DFT results

Crystal	Space group	System	Functional	Result
KNaSmTaO5	P4/nmm	at 300 K	r2SCAN meta-GGA	frequency below which heat is carried in 100 nm grains (50%) 55 cm-1; frequency below which heat is carried in 100 nm grains (90%) 349 cm-1
Ba₂GeTe₂S₂	No. 11	-	HSE06+SOC	undoped carriers of each sign (900 K) 5.8e+15 per cm³
ZnGaAlTe4	I-4	electrons	HSE06+SOC	Seebeck coefficient at 900 K (doping 1e+18 per cm³) -553 μV/K; Seebeck coefficient at 900 K (doping 1e+19 per cm³) -358 μV/K; Seebeck coefficient at 900 K (doping 1e+20 per cm³) -191 μV/K; Seebeck coefficient at 900 K (doping 1e+21 per cm³) -104 μV/K
half-Heusler ErAuPb	-	-	r2SCAN meta-GGA	mean on site force constant (Er) 109 N/m; mean on site force constant (Au) 112 N/m; mean on site force constant (Pb) 113 N/m